Computed values

We ran HSE06 ΔSCF on r2SCAN geometries on a Ga atom (with a share of the trapped electrons; neighbours O at 1.88, 1.88 and 1.89 Å; nearest metal In at 2.61 Å; 3.06 Å from the defect) at interstitial H (charge -1; as a hydroxyl; nearest metals Ga at 2.3 Å, In at 2.5 Å, In at 2.5 Å, In at 2.8 Å and Ga at 3.1 Å) in amorphous In-Ga oxide (In:Ga = 1:2) (remark: not checked against measurements; a learned potential made the glass; metals trap two of the electrons, and in HSE06 such forms are almost never as stable as charge +1; includes a lasting rearrangement of the glass; without the cell's charged background, about 0.2 eV higher per unit of positive charge) and found that its core-level Ga 2p binding-energy shift (relative to its element's mean in the defect-free film) is -0.57 eV. We ran HSE06 ΔSCF on r2SCAN geometries on a Ga atom (neighbours O at 1.86, 1.92, 1.93 and 2.15 Å; H at 1.54 Å; nearest metal Ga at 3.04 Å; 1.54 Å from the defect) at interstitial H (charge -1; as H on metal; nearest metals Ga at 1.5 Å, Ga at 2.3 Å, Ga at 2.9 Å, Ga at 3.3 Å and In at 3.4 Å) in amorphous oxide of In and Ga in the atomic ratio 1:5 (remark: not checked against measurements; a learned potential made the glass; usually not the lowest form at this charge; without the cell's charged background, about 0.2 eV higher per unit of positive charge) and found that its core-level Ga 2p binding-energy shift (relative to its element's mean in the defect-free film) is -0.49 eV. When a Ga atom (neighbours O at 1.83, 1.83, 1.85 and 1.85 Å; nearest metal Ga at 3.09 Å) in amorphous In-Ga oxide (In:Ga = 1:1) (defect-free, quenched sample 5) is calculated with LAK ΔSCF on r2SCAN geometries (remark: not checked against measurements; a learned potential made the glass), the core-level Ga 2p binding-energy shift (relative to its element's mean in the defect-free film) is -0.06 eV. We ran LAK ΔSCF on r2SCAN geometries on a Ga atom (neighbours O at 1.85, 1.87, 1.90 and 1.95 Å; nearest metal Ga at 2.85 Å; 2.15 Å from the defect) at an O vacancy (charge +2; the missing O was bonded to 3 Ga; nearest metals Ga at 2.1 Å, Ga at 2.1 Å, Ga at 2.2 Å, Ga at 3.1 Å and Ga at 3.1 Å) in a-Ga2O3 (remark: not checked against measurements; a learned potential made the glass; without the cell's charged background, about 0.2 eV higher per unit of positive charge) and found that its core-level Ga 2p binding-energy shift (relative to its element's mean in the defect-free film) is 0.73 eV. When a Ga atom (neighbours O at 1.85, 1.87, 1.99 and 2.26 Å; H at 1.57 Å; nearest metal Ga at 3.12 Å; 1.57 Å from the defect) at an O vacancy holding one H (charge -1; as H on metal; the missing O was bonded to 1 In, 2 Ga and 1 Zn; nearest metals Ga at 1.8 Å, Ga at 2.2 Å, In at 2.5 Å, Ga at 3.0 Å and Zn at 3.2 Å) in amorphous In-Ga-Zn oxide (In:Ga:Zn = 3:2:1) is calculated with HSE06 ΔSCF on r2SCAN geometries (remark: not checked against measurements; a learned potential made the glass; it may ionize in a larger cell; metals trap two of the electrons, and in HSE06 such forms are almost never as stable as charge +1; includes a lasting rearrangement of the glass; without the cell's charged background, about 0.2 eV higher per unit of positive charge), the core-level Ga 2p binding-energy shift (relative to its element's mean in the defect-free film) is -0.09 eV. We ran PBEsol ΔSCF on HSE06 geometries on a Ga atom (bonded to 1 H at 1.64 Å and 3 N at 1.94 to 1.97 Å; bonded to the added H; 0.9 Å into the GaN from the interface at the Ga face (0001) of GaN) at an O vacancy with added 2 H (charge 0; 0.7 Å into the amorphous Al2O3 from the interface at the Ga face (0001) of GaN) in a stack of Al2O3 on GaN(0001) (remark: atoms' shifts narrowly missed their lab check; one small model of the interface; the glass has partly ordered) and found that its core-level Ga 2p binding-energy shift (relative to the mean line inside the GaN without the defect) is 0.05 eV, its initial-state part of the Ga 2p shift (relative to the mean line inside the GaN without the defect) is 0.04 eV and its final-state (screening) part of the Ga 2p shift (relative to the mean line inside the GaN without the defect) is 0.01 eV. We ran r2SCAN ΔSCF on a Ga atom (neighbours O at 1.81, 1.86, 1.86 and 1.90 Å; nearest metal Ga at 2.94 Å) in amorphous multicomponent oxide with In, Ga and Zn cations in a mole ratio of 2:3:1 (defect-free, melt-quenched sample 8) (remark: not checked against measurements; a learned potential made the glass) and found that its core-level Ga 2p binding-energy shift (relative to its element's mean in the defect-free film) is 0.34 eV. We ran HSE06 ΔSCF on r2SCAN geometries on a Ga atom (neighbours O at 1.80, 1.85, 1.87 and 1.89 Å; nearest metal Ga at 3.25 Å; 2.45 Å from the defect) at interstitial H (charge +1; as a hydroxyl; nearest metals In at 2.5 Å, Ga at 2.5 Å, Zn at 2.9 Å, In at 2.9 Å and In at 3.1 Å) in amorphous In-Ga-Zn oxide (In:Ga:Zn = 5:1:3) (remark: not checked against measurements; a learned potential made the glass; includes a lasting rearrangement of the glass; without the cell's charged background, about 0.2 eV higher per unit of positive charge) and found that its core-level Ga 2p binding-energy shift (relative to its element's mean in the defect-free film) is 0.32 eV. When the nearest metal to an H on metal at interstitial H (charge -1) in amorphous Ga-Zn oxide (Ga:Zn = 1:1) is calculated with HSE06 ΔSCF on r2SCAN geometries (remark: not checked against measurements; a learned potential made the glass; without the cell's charged background, about 0.2 eV higher per unit of positive charge; some sites include a lasting rearrangement of the glass; most sites probably have a lower form), the core-level Ga 2p binding-energy shift (relative to its element's mean in the defect-free film, mean over 9 sites where that is Ga) is -0.29 eV, the core-level Ga 2p binding-energy shift (relative to its element's mean in the defect-free film, lowest of 9 sites where that is Ga) is -0.52 eV and the core-level Ga 2p binding-energy shift (relative to its element's mean in the defect-free film, highest of 9 sites where that is Ga) is 0.18 eV. When a Ga atom (with a share of the trapped electrons; neighbours O at 1.89, 1.93 and 1.95 Å; nearest metal Zn at 2.55 Å; 2.29 Å from the defect) at interstitial H (charge -1; as a hydroxyl; nearest metals Ga at 2.3 Å, Zn at 2.3 Å, Zn at 2.6 Å, Zn at 2.7 Å and Zn at 2.8 Å) in amorphous multicomponent oxide with In, Ga and Zn cations in a mole ratio of 1:3:6 is calculated with LAK ΔSCF on r2SCAN geometries (remark: not checked against measurements; a learned potential made the glass; metals trap two of the electrons, and in HSE06 such forms are almost never as stable as charge +1; without the cell's charged background, about 0.2 eV higher per unit of positive charge), the core-level Ga 2p binding-energy shift (relative to its element's mean in the defect-free film) is -0.47 eV.